Calculated properties

When an O atom (of a hydroxyl; neighbours Zn at 1.99 Å (which has 4 O), Zn at 2.05 Å (4 O), In at 2.50 Å (4 O); H at 0.974 Å; 0.97 Å from the defect) at interstitial H (charge -1; as a hydroxyl; nearest metals Zn at 2.5 Å, Zn at 2.5 Å, In at 2.6 Å, Ga at 2.7 Å and Ga at 2.9 Å) in low-density amorphous InGaZnO4 (5.53 g/cm³) is calculated with r2SCAN ΔSCF (remark: a learned potential made the glass; metals trap two of the electrons, and in HSE06 such forms are almost never as stable as charge +1; without the cell's charged background, about 0.2 eV higher per unit of positive charge), the O 1s binding energy relative to the average for oxygen in the defect-free film is 0.39 eV.